Calculated properties

orthorhombic ZnGeN2 (under biaxial strain of +1.5% in the (001) plane) was studied in PET-OMat-S (machine-learned potential), where its elastic strain energy equals 5.836 meV per atom and its mean in-plane stress (negative in compression) equals 5.165 GPa.
Cu3Au-type Pd3Mn was studied in DFT-PBEsol, where its magnetic moment equals 1.1 μ_B/atom.